{"formula": "Ba4HfZrO8", "sg": "Cmmm", "xc": "ωB97X", "remark": "doubtful: the k-points may have missed a band edge, or a crossing of bands", "calculated band gap Eg [eV]": 9.88}
{"formula": "Hf3Ti2Se9Te", "sg": "P3m1", "case": "neutral Ti-site vacancy (next to 6 Se), 45-atom simulation cell", "xc": "r2SCAN", "DOS near EF (about ±0.4 eV) [states/eV per atom]": 0.205}
{"formula": "Sc2ZrZn", "sg": "P4/mmm", "case": "neutral Zn-site vacancy, 32-atom simulation cell", "xc": "HSE06", "DOS near EF (about ±0.4 eV) [states/eV per atom]": 0.810}
{"formula": "CoPt4Cu5", "sg": "P-1", "xc": "PBEsol", "isotropic aggregate VP [km/s]": 4.574, "vt (polycrystal) [km/s]": 2.170, "θD from elastic constants [K]": 310.1}
{"formula": "Mn3CuIn4", "sg": "I4/mmm", "xc": "PBEsol", "remark": "not the ground state", "DOS near EF (about ±0.4 eV) [states/eV per atom]": 0.608, "spin polarization P close to the Fermi level [%]": -27.00, "highest Γ-point phonon frequency of the simulation cell [cm⁻¹]": 238.0, "highest spin moment of any atom [Bohr magnetons]": 3.115}
{"formula": "Ta5NbC6", "sg": "P-3m1", "xc": "r2SCAN", "DOS near EF (about ±0.4 eV) [states/eV per atom]": 0.289}
{"formula": "Sn4GeS4Se", "sg": "Cm", "case": "substitutional In on the Sn site (site 1 of 4), 1-in-12 replacement", "xc": "PBEsol", "a [Å]": 6.966, "cell parameter along the b axis [Å]": 4.058, "lattice constant c [Å]": 16.56, "doped-site bond distance d_avg, averaged over the 6 nearest neighbours [Å]": 2.896, "volume change per atom [%]": -0.846}
{"formula": "Rh3Cu4", "sg": "I4/mmm", "xc": "PBEsol", "DOS near EF (about ±0.2 eV) [states/eV per atom]": 0.992}